Simulation summary

Formula	Theory	Intraband plasma frequency Ωp [eV]	rms Fermi velocity [×10⁶ m/s]	Logarithmic moment ωln of the Eliashberg function [meV]	λ-weighted rms phonon frequency √⟨ω²⟩ [meV]	λ⟨(ħω)²⟩ [meV²]	Median phonon energy weighted by α²F(ω)/ω [meV]
hexagonal PtSn	r²SCAN	7.4	1.12	10	12	55	8.8